Simulation summary

wurtzite GaN (P6_3mc, hexagonal), Li_i–P_N center; HSE06 (remark: shallow levels aren't counted); equilibrium charge state over the whole gap: 1 e
zinc-blende InP (F-43m), Sn on In's site; HSE06 (remark: shallow levels aren't counted); equilibrium charge state over the whole gap: 1 e